Calculated properties

Within r2SCAN meta-GGA, Li3PSe4 (space group Pmn2_1, orthorhombic) (under 1.5 GPa pressure) is found to have a cell volume per atom of 22.1 Å³/atom. Within DFT (PBEsol), AuSiAs (space group R3m, rhombohedral) is found to have a cell volume per atom of 22.3 Å³/atom. Ta2Ti2CN (space group P3m1, trigonal) was studied in r2SCAN meta-GGA, where its calculated density equals 10.17 g/cm³, its mean NN distance equals 2.138 Å, its length of lattice vector a equals 3.059 Å, its unit-cell edge length c equals 9.740 Å and its average Ti-site bond length (3 nearest neighbors) equals 2.122 Å. InGa3PBi3 (space group P3m1, trigonal) was studied in PET-OMAD-S (machine-learned potential) (remark: without LO-TO splitting), where its top zone-centre optical mode equals 290 cm-1. Within HSE06 hybrid DFT, Cr3Si-type V3As is found to have a formation energy per atom of -0.63 eV atom⁻¹. Within SevenNet-l3i5 (machine-learned potential), InGa2SbN4 (space group R3m, rhombohedral) is found to have a second-order elastic constant C11 of 198.9 GPa, a second-order elastic constant C12 of 116.2 GPa, a second-order elastic constant C13 of 88.56 GPa, a second-order elastic constant C33 of 263.6 GPa and a second-order elastic constant C44 of -48.98 GPa. Within optB86b-vdW, TiRuAl (space group P-62m, hexagonal) is found to have a theoretical E_g of 0.00 eV. MgRh2In (space group Fm-3m, cubic) was studied in DFT (PBEsol), where its lowest zone-center optical phonon frequency (negative if imaginary) equals 166.5 cm-1. Within DFT (PBEsol), In8PAs3Sb4 (space group R3m, rhombohedral) is found to have a K_0 of 49 GPa. Within rVV10, Cu2SiO3 (space group Cmc2_1, orthorhombic) (biaxial ε_∥ = -1.6%, (100) plane) is found to have a cell volume per atom of 13.2 Å³/atom. Within rSCAN, KTaAs2 (space group I-42d, tetragonal) is found to have a formation energy per atom of -0.32 eV atom⁻¹. Within SevenNet-0 (machine-learned potential), FeCo4Mn (space group P6/mmm, hexagonal) ([0001] axis strained uniaxially by +1.2%) is found to have a cell volume per atom of 11.2 Å³/atom.